{"compound": "HfZnO3", "space_group": "R-3, rhombohedral", "method": "r2SCAN", "calculated density [g/cm3]": 8.407, "mean NN distance [Å]": 2.032, "lattice parameter along the a axis [Å]": 5.334, "average Hf-site bond length (6 nearest neighbors) [Å]": 2.094}
{"compound": "ZrAlNaO4", "space_group": "I-4, tetragonal", "method": "PBEsol", "remark": "without LO-TO splitting", "ω_max(Γ) [cm-1]": 824}
{"compound": "CoNi3Ga4Ge4", "space_group": "I-42m", "system": "-2.4% uniaxial strain along [110]", "method": "r2SCAN", "volume per atom [Å³/atom]": 14}
{"compound": "SrAg2Se2", "space_group": "P-3m1", "system": "on the lattice of SrAg2S2", "method": "WC", "theoretical smallest valence-to-conduction band gap at the same k-point [eV]": 0.500}
{"compound": "YLiCl4", "space_group": "C2/m, monoclinic", "method": "r²SCAN+D3(BJ)", "formation energy per atom [eV/atom]": -2.5}
{"compound": "Pb3SrTe4", "space_group": "Cmmm, orthorhombic", "method": "PBEsol", "remark": "doubtful", "direction-averaged optical dielectric constant": 17.97, "zero-frequency electronic refractive index (directional average)": 4.239}
{"compound": "PdSrF6", "space_group": "Fm-3m, cubic", "system": "+3% (001) biaxial strain", "method": "PBEsol", "lowest q = 0 optical phonon frequency ν_opt (minus sign if imaginary) [cm-1]": 22.57, "direction-averaged optical dielectric constant": 2.213, "zero-frequency electronic refractive index (directional average)": 1.488, "birefringence (ne − no)": 0.008}
{"compound": "KNaMg2Si4O10F2", "space_group": "C2/m", "system": "-4.5% uniaxial strain along [100]", "method": "PBEsol", "static εr": 7}